Within DFT (r2SCAN), a neutral In interstitial in Y3PdIn5 (P31m) (27-atom cell, from the pure elements) (remark: doubtful: a label or description may not fit the structure that was computed) is found to have an energy of formation of 2.28 eV.

Sc6AlGaO (F-43m) was studied in WC, where its heat of formation equals -0.99 eV per atom.

ZrTeS4 (C2/m) was studied in MS-B86bl (remark: doubtful), where its electron band mass equals 0.29 m₀.

TiRh3 (Pm-3m) was studied in hybrid DFT (HSE06), where its density of electronic states g(E) within roughly 0.2 eV on either side of the Fermi level equals 0.606 states/eV per atom and its Fermi velocity averaged over the Fermi surface equals 5.462 10⁵ m/s.

A neutral La monovacancy (VLa) (16-fold site) in La4SbN2 (P2_1/m) (28 atoms/cell) was studied in HISS, where its density of electronic states g(E) within roughly 0.4 eV on either side of the Fermi level equals 0.439 states/eV per atom.

Within r2SCAN+D3(BJ)-ATM, Ag at the Cd position (AgCd) (next to 1 S and 3 Se) in Cd5HgS2Se4 (P3) (1-in-15 replacement) (remark: doubtful) is found to have a total spin moment ms of the cell of 0.500 Bohr magnetons and a highest spin magnetic moment among all atomic sites of 0.074 Bohr magnetons.

MgPb2S2Se (P3m1) was studied in hybrid DFT (HSE06), where its lattice parameter along the a axis equals 4.079 angstrom and its cell length c equals 10.19 angstrom.

The (0001) surface of FeCo3Ni3 (P6_3/m) (film thickness 10.0 Å) was studied in DFT (r2SCAN), where its surface energy γ equals 2.26 J m-2.